When MnGa [Pm-3m] is calculated with HISS, the total magnetic moment per atom is 2.16 μB/atom.

When LuSbI6 [C2] is calculated with MACE-MPA-0+D3(BJ) (machine-learned potential) (remark: without LO-TO splitting), the highest-frequency Γ mode without LO–TO splitting is 160 cm-1.

We ran PBE0 on Ba4Se3Te [I4/mmm] and found that its calculated minimum vertical band gap is 3.315 eV.

We ran mBJ on Al1 In1 O3 [R3c] and found that its directional harmonic mean hole mass ⟨1/m_h*⟩⁻¹ is 2.992 m_e.

We ran r2SCAN+rVV10 on CaAg2Sn [Fm-3m] and found that its electronic density of states near the Fermi level (within about 0.2 eV) is 0.207 states/eV per atom.

When In6NP5 [P3m1] is calculated with GFN1-xTB (tight binding), the V/N is 25.1 Å3/atom.

We ran GGA-PBEsol on Ag1 Cu1 Mg1 Se4 Si1 [I-4] and found that its K_0 is 62 GPa.

We ran SOGGA on LaO [I-43m] and found that its electronic density of states near the Fermi level (within about 0.2 eV) is 0.714 states/eV per atom.

When AlB2-type NbB2 (shear strain of +3.6% between the [11-20] and [0001] directions) is calculated with GGA-PBEsol (remark: without LO-TO splitting), the highest-frequency Γ mode without LO–TO splitting is 813 cm-1.

When As2 S6 Ti1 [R3] (biaxially strained by -0.75% in the (0001) plane) is calculated with PET-OMAD-S+D3(BJ) (machine-learned potential), the V/N is 20.7 Å3/atom.

When O6 Pb1 Sn2 Sr1 [R3] (uniaxial strain ∥ [0001]: -0.8%) is calculated with SevenNet-0 (machine-learned potential), the V/N is 15.5 Å3/atom.

When C1 Hf1 N3 Zr3 [Amm2] is calculated with PET-MAD-S 1.6 (machine-learned potential), the minimum optical phonon frequency ω_min at the Γ point (imaginary modes negative) is 121.9 cm-1.